DFT results

crystal	system	theory	remark	Zn 2p3/2 core ionization energy (relative to the vacuum level of the surface with no adsorbate, calibrated using one experimental peak) [eV]
hydroxylated w-ZnO(0001) with a bridging OH coverage of 5.6 nm⁻²	surface Zn atom (bonded to 4 O, and to F of the adsorbate; 1.1 Å below the adsorbate-free surface's top heavy atom) beside reacted ClF3 (split into ClF2 (on O and Zn) and F (on Zn)), adsorbate coverage of 0.92 per nm²	PBEsol ΔSCF on r²SCAN+rVV10 geometries	its lab check passed, but had no case like this; the slab has an unscreened polarization field; the slab's own field lowers the top's lines by roughly 0.2 eV against the substrate's; its calibration, in a metal, may not carry over; other products may be lower	1024.24